Calculated properties

crystal	symmetry	case	method	remark	result
WO$_3$	Pm$\bar{3}$m, cubic	-	DFT-PBE	without LO-TO splitting	highest zone-center phonon frequency 553 cm⁻¹
ordered PbS$_{0.5}$Se$_{0.5}$	R$\bar{3}$m, rhombohedral	at 2 GPa	DFT-PBEsol	-	change in volume -3.217 %
GaFe$_3$N	Pm$\bar{3}$m, cubic	-	DFT-PBEsol	-	volume 10.4 Å³ per atom
ordered Hf$_{0.5}$Zr$_{0.5}$O$_2$	P2$_1$/m, monoclinic	-	PET-MAD-S 1.6 (machine-learned potential)	-	volume 11.2 Å³ per atom
rock-salt YAs	Fm-3m	-	DFT-PBE	-	bulk modulus 76 GPa
CoRuCl$_6$	-	2D sheet	DFT-PBEsol	-	net magnetic moment 0.12 μB per atom
In$_2$GeGa$_2$Te$_5$	R3m, rhombohedral	-1.5% biaxial strain in the (0001) plane	PET-OMat-S (machine-learned potential)	-	volume 27.9 Å³ per atom
Mn$_2$Co$_2$O$_7$	Fdd2, orthorhombic	-	PBE+U	-	formation energy -1.32 eV per atom
rhombohedral LaOF	R-3m	-	GW (G0W0 from PBEsol)	-	calculated band gap 6.88 eV
ZnNa$_2$SiO$_4$	Pc, monoclinic	+2.4% biaxial strain in the (001) plane, other dimensions held	DFT-r2SCAN	doubtful	hole mass (harmonic mean over directions) 4.671 m_e; energy relative to the unstrained cell 6.972 meV/atom
ordered Ga$_{0.2}$Al$_{0.8}$As	R3m, rhombohedral	-	PET-OMat-S (machine-learned potential)	-	shear modulus (Hill average) 39.91 GPa; Young's modulus (Hill average) 99.44 GPa; Poisson's ratio (Hill average) 0.246; Vickers hardness (empirical estimate) 6.026 GPa; longitudinal speed of sound in a polycrystal 5.521 km/s; transverse speed of sound in a polycrystal 3.205 km/s
ReSSe	-	2D sheet	DFT-PBE	-	density of states within about 0.2 eV of the Fermi level 0.770 states/eV per atom; mean in-plane Young's modulus of the sheet 76.53 N/m